compound; space group; theory; result
monoclinic Rb3K2PuO6; C2/m; r²SCAN+U; net moment 0.08 μB per atom
monoclinic Cs2CuAsO4; P2_1/m; r²SCAN; distance to the next valence band 0.30 eV
Ag3CuCl8; C2/m; r²SCAN+U+rVV10; net moment 0.00 μB per atom
monoclinic KMnPO3F3; P2_1/c; r²SCAN+U; "other spins edge below the valence band top 1.13 eV; other spins edge above the conduction band bottom 2.02 eV"
Cu3Sn; Cmcm; r²SCAN; "width of hyperbolic range 0.00 eV; mean interband ε2 from 800 to 2500 nm 21"
orthorhombic Ba2SrBi2; Cmc2_1; r²SCAN+rVV10; bulk modulus 20 GPa
orthorhombic LaNiSb3; Pbcm; r²SCAN; "permittivity at 633 nm (ε1) -0.21; permittivity at 633 nm (ε2) 17"
monoclinic GdMnCl6; C2; r²SCAN+U+rVV10; magnetisation 0.17 T